{"compound": "slab model of the orthorhombic Pbcn ZrO2 (101) surface (free-standing, 3 cation layers)", "system": "indexed on a 5.0 × 5.6 × 5.2 Å cell, bare", "method": "HSE06 on r2SCAN+rVV10 geometries", "remark": "not checked against measurements", "energy of the parent bulk crystal relative to the bulk monoclinic (P21/c) phase [meV per cation]": 112.1}
{"compound": "unsupported (112) nanosheet comprising 8 cationic layers of t-HfO2 (P42/nmc)", "system": "indexed on a 3.6 × 3.6 × 5.2 Å cell, with 3 HCl taken up on each face per 36 Å² cell", "method": "r2SCAN+rVV10", "remark": "not checked against measurements", "energy of the parent bulk crystal relative to the bulk monoclinic (P21/c) phase [meV per cation]": 127.8}